Computed values

Si(100)-(2×1), with one F on each dimer atom, etch step (*Si)2(*SiF)SiF + HF(g) → (*Si)2SiF2 + *SiHF (HF breaking the Si-Si dimer bond; doped with As; As in place of a subsurface Si, two bonds from the site), 1.18 nm² cell / RPBE//r2SCAN+rVV10 (remark: not checked against measurements; a state is metallic, and so sensitive to the k-mesh; for very heavy doping, and the dopant's effect is uncertain by about 0.1 eV) / reaction energy (from the separated reactants to the product) -0.81 eV
reaction Ir(Me-amd)(CO)* → Ir(CO)* + Me-amd* on Al/Ir-terminated IrAl(110), Me-amd: N,N'-dimethylacetamidinate / r2SCAN+rVV10//rev-vdW-DF2 (remark: this method puts whole depositions too far uphill) / reaction energy (each species adsorbed separately) 0.51 eV
otherwise clean Ge(001)-2×1, strained by −3.0% in its plane, reaction Cl* + H* → HCl(g) (recombinative desorption) at the two atoms of one dimer (Ge-Cl and Ge-H), 2.41 nm² cell / r2SCAN+rVV10 (remark: not checked against measurements) / reaction energy (to the separated products) 1.91 eV / reaction energy (to the adsorbed products, before desorption) 1.59 eV / desorption energy of the gaseous product 0.32 eV
cleavage of hydrogen from surface-bound N(CH$_{3}$)$_{2}$, with CH$_{3}$NCH$_{2}$ and H both staying adsorbed, on C54-TiSi$_{2}$(111) terminated by silicon / RPBE//rev-vdW-DF2 (remark: not checked against measurements) / reaction energy (each species adsorbed separately) 0.31 eV